crystal, space group, method, avg. Bader charge (Ca) [e], avg. Bader charge (H) [e], avg. Bader charge (S) [e], avg. Bader charge (O) [e]
Ca2(SO4)2·H2O, C2, DFT (r2SCAN), 1.70, 0.62, 4.09, -1.42